First-principles data

| formula | space group | case | method | remark | V/N [Å³/atom] |
|---|---|---|---|---|---|
| CdBe4S4Te | R3m | - | PBE | - | 18.5 |
| NiWMo2 | Cmm2 | +0.8% [100] uniaxial strain | EAM (force field) | doubtful: it relaxed to a cell whose proportions differ from the given one's by over 8% | 15.0 |